First-principles data

orthorhombic Au2Cu6Pd4Y(001) surface in Immm, #71; RPBE; adsorption energy of whole CO2 in RPBE -0.67 eV
cubic SnPd6La(111) surface in Fm-3m, #225; RPBE; adsorption energy of whole CO2 in RPBE -0.90 eV
rhombohedral Mo6ThS8(11-20) surface in R-3, #148; RPBE; adsorption energy of whole CO2 in RPBE -0.15 eV